| compound | symmetry | case | theory | remark | result |
|---|---|---|---|---|---|
| hexagonal CoIn | P6/mmm, #191 | Mg incorporated on the In sublattice (MgIn) (site 2 of 2), 1 in 18 | r²SCAN | - | average DOS within approximately ±0.4 eV of the Fermi level 0.532 states/eV per atom; spin polarisation in the vicinity of the Fermi level -45.72 %; maximum site-projected spin moment 1.711 μB |
| rhombohedral MnCo₄Te₆ | R3̄, #148 | - | GGA-PBEsol | not the ground state | average DOS within approximately ±0.4 eV of the Fermi level 0.823 states/eV per atom; spin polarisation in the vicinity of the Fermi level -10.09 %; Hill shear modulus 46.25 GPa; E_Hill 120.5 GPa; elastic stiffness coefficient c11 167.4 GPa; elastic stiffness coefficient c12 71.76 GPa |
| tetragonal BaTi₄O₆ | P4/mmm, #123 | neutral Ti monovacancy (VTi) (5-fold site), 33-atom cell | HSE | - | average DOS within approximately ±0.4 eV of the Fermi level 0.225 states/eV per atom |
| Chevrel-type Mo₆CdS₈ | - | Se incorporated on the S sublattice (SeS) (next to 1 Cd and 3 Mo), 1 in 16 | GGA-PBEsol | - | average DOS within approximately ±0.4 eV of the Fermi level 0.470 states/eV per atom |
| orthorhombic La₂PtCu₃ | Fmmm, #69 | Ag incorporated on the Pt sublattice (AgPt), 1 in 6 | SG4 | - | average DOS within approximately ±0.4 eV of the Fermi level 0.638 states/eV per atom |
| rhombohedral ordered AlP₀.₅As₀.₅ | R3̄m, #166 | Sb incorporated on the As sublattice (SbAs), 12.5% Sb | DFT-LDA | - | average DOS within approximately ±0.4 eV of the Fermi level 0.333 states/eV per atom |
| tetragonal IrAgCu₆ | P4/mmm, #123 | neutral Cu on the Ir site (CuIr), 32-atom cell | DFT-LDA | - | average DOS within approximately ±0.4 eV of the Fermi level 0.483 states/eV per atom |
| tetragonal SrMg₂Y | P4/mmm, #123 | - | HSE | - | average DOS within approximately ±0.4 eV of the Fermi level 0.750 states/eV per atom |
| cubic VMo | Fd3̄m, #227 | - | OFR2 | - | average DOS within approximately ±0.4 eV of the Fermi level 0.916 states/eV per atom |
| cubic MgHfPtZn | F4̄3m, #216 | Al incorporated on the Pt sublattice (AlPt), 12.5% Al | vdW-DF-C09 | - | average DOS within approximately ±0.4 eV of the Fermi level 0.364 states/eV per atom |
| cubic Li₂NiIn | F4̄3m, #216 | Co incorporated on the Ni sublattice (CoNi), 25% Co | DFT-LDA | - | average DOS within approximately ±0.4 eV of the Fermi level 0.489 states/eV per atom; spin polarisation in the vicinity of the Fermi level -3.91 %; total spin magnetic moment of the cell 0.435 μB; maximum site-projected spin moment 0.522 μB |
| trigonal FeCo₃Ni₈ | P3̄1m, #162 | - | HSEsol | - | average DOS within approximately ±0.4 eV of the Fermi level 0.385 states/eV per atom; spin polarisation in the vicinity of the Fermi level -46.08 %; maximum site-projected spin moment 3.376 μB |
| cubic HfWZn₄ | F4̄3m, #216 | neutral W monovacancy (VW), 24-atom cell | DFT-LDA | doubtful: the average over energy may be far from the value at the Fermi level itself, and can even change the other way | average DOS within approximately ±0.4 eV of the Fermi level 0.572 states/eV per atom |
| tetragonal HfNiAl₅ | P4/mmm, #123 | Zr incorporated on the Hf sublattice (ZrHf), 1 in 4 | optB88-vdW | - | average DOS within approximately ±0.4 eV of the Fermi level 0.367 states/eV per atom |
| Cd2InVAs4 | I-4 | - | HSE | - | average DOS within approximately ±0.4 eV of the Fermi level 0.065 states/eV per atom |
| cubic ScCu₆O₈ | Fm3̄m, #225 | neutral Cu monovacancy (VCu), 30-atom cell | r²SCAN | - | average DOS within approximately ±0.4 eV of the Fermi level 0.410 states/eV per atom |